Simulation summary

At the r2SCAN meta-GGA level, the coincidence interface of Rh(111) with Si-terminated 3C-SiC(111) (matched at 4:3 surface cells, rotated by 30°, SiC strained by 0.7% and 0.7%) (remark: an idealized interface) shows a shortest Rh–C interatomic distance across the interface of 2.60 Å and a shortest Rh–Si interatomic distance across the interface of 2.37 Å.